First-principles data

According to DFT (r2SCAN), EuCdSn (space group P6₃mc) has a states at the Fermi level per eV per atom of its element (Eu 5d) of 0.14, a states at the Fermi level per eV per atom of its element (Eu 4f) of 0.16, a states at the Fermi level per eV per atom of its element (Cd 4d) of 0.004, a states at the Fermi level per eV per atom of its element (Sn 5s) of 0.003 and a states at the Fermi level per eV per atom of its element (Sn 5p) of 0.085.

According to DFT (r2SCAN), La3Zn2Ga9 (space group Immm) has a states at the Fermi level per eV per atom of its element (La 5d) of 0.51, a states at the Fermi level per eV per atom of its element (La 4f) of 0.090, a states at the Fermi level per eV per atom of its element (Zn 3d) of 0.011, a states at the Fermi level per eV per atom of its element (Ga 4s) of 0.042 and a states at the Fermi level per eV per atom of its element (Ga 4p) of 0.19.